Simulation summary

HfO₂-covered, gallium-terminated GaAs(001), Hf atom (bonded to 6 O at 1.97 to 2.55 Å; 1.9 Å into the amorphous HfO2 from the interface) in a stack by PBEsol ΔSCF on HSE06 geometries (remark: atoms' shifts narrowly missed their lab check; one small model of the interface; the frozen core made Hf's shifts 21% too large in test molecules) -> core-level Hf 4f binding-energy shift (relative to the mean line inside the amorphous HfO2) 0.11 eV, initial-state part of the Hf 4f shift (relative to the mean line inside the amorphous HfO2) 0.20 eV, final-state (screening) part of the Hf 4f shift (relative to the mean line inside the amorphous HfO2) -0.09 eV
clean a-InGaZnO₄ slab, surface Zn atom (bonded to 3 O, and to O of the adsorbate; 1.7 Å below the adsorbate-free surface's top heavy atom) beside intact adsorbed HCOOH, adsorbed at an areal density of 0.86/nm² by HSE06 ΔSCF on r2SCAN+rVV10 geometries (remark: its lab check passed, but had no case like this; one small patch, and a learned potential made the glass; at best metastable, as a reacted form is lower) -> core-level Zn 2p3/2 binding-energy shift (relative to the substrate's own line) 0.46 eV
Si(100)-(2×1):H,NH₂ (one of each per dimer, NH₂ at the same end of every dimer in a row), band of the Si-N stretch of NH2 bonded to Si (mixed with the motion of the slab's own bonds; one mode per cell) at the reacting site after the step N-H* + MoO2Cl2 → N-MoO2Cl* + HCl, computational cell 1.2 nm² in area by r2SCAN+rVV10 (remark: the product may have lower forms) -> harmonic wavenumber 783 cm-1, harmonic wavenumber with D in place of H 738 cm-1
Mo(110), with half a layer of O in threefold hollows (2×1), O atom (in O4Ru; bonded to Ru, and to 3 Mo of the surface; one of 2 alike) of reacted RuO4 (split into O3Ru (on Mo) and O (on Mo)), coverage 0.89 per nm² by RPBE ΔSCF on r2SCAN+rVV10 geometries (remark: not checked against measurements; other products may be lower) -> core-level O 1s binding-energy shift (relative to O bonded to Ru in gaseous RuO4, after adding the adsorbate-free surface's work function) -4.02 eV
tetragonal (P42/nmc) Hf0.5Zr0.5O2 with Y on 3.12% of the cation sites, Sc on 3.12% of the cation sites and compensating vacancies on 1.56% of the O sites, stress-free, one quasi-random Hf15Zr15YScO63 cell by DFT (LDA) (remark: the same calculation in r2SCAN+rVV10 missed its lab check) -> energy relative to the polar Pca21 phase 9.0 meV per formula unit
hydroxylated α-Al₂O₃(0001) termination with 15.3 μ-OH/nm², C atom (in C3H9HfO3; bonded to 3 H and O; one of 3 alike) of the adsorbed product of the step O-H* + Hf(OMe)4 → O-Hf(OMe)3* + MeOH, adsorbed at an areal density of 0.73/nm² by r2SCAN ΔSCF on r2SCAN+rVV10 geometries (remark: its lab check passed, but had no case like this; the product may have lower forms) -> core-level C 1s binding energy (from the vacuum level of the adsorbate-free surface, calibrated to one measured line) 290.39 eV
the gas-phase dissociative electron attachment e⁻ + SiH2Me → SiH2⁻ + CH3 by PBE0-D3(BJ)//ωB97X-D3(BJ) (remark: not checked against measurements) -> thermochemical threshold energy at 0 K 1.69 eV
ditungsten boride (I4/mcm) by optB88-vdW//rev-vdW-DF2 (remark: not checked against measurements) -> formation energy -0.2 eV per atom; vs experiment: formation enthalpy -65.3 kJ/mol (tetragonal C16 CuAl2-type, 298 K)